Calculations on Sn on In's site next to a vacancy of Ga in CuAu-I ordered InGaAs2 [P-4m2] (In and Ga in alternate (001) planes (the real alloy is mostly random), charge -2) with DFT (r2SCAN) (remark: such values missed their lab check, which had only other elements; one k-point can split like atoms by about 0.3 eV) yield an initial-state In 3d binding-energy shift from the perfect crystal (one atom 3.5 Å from the defect's centre) of -0.44 eV, an initial-state Ga 2p binding-energy shift from the perfect crystal (one atom 3.5 Å from the defect's centre) of -0.49 eV, an initial-state In 3d binding-energy shift from the perfect crystal (one atom 3.6 Å from the defect's centre) of -0.47 eV, an initial-state In 3d binding-energy shift from the perfect crystal (mean over 2 atoms 4.5 Å from the defect's centre) of -0.54 eV, an initial-state In 3d binding-energy shift from the perfect crystal (mean over 2 atoms 5.4 Å from the defect's centre) of -0.55 eV and an initial-state Ga 2p binding-energy shift from the perfect crystal (mean over 2 atoms 5.4 Å from the defect's centre) of -0.64 eV.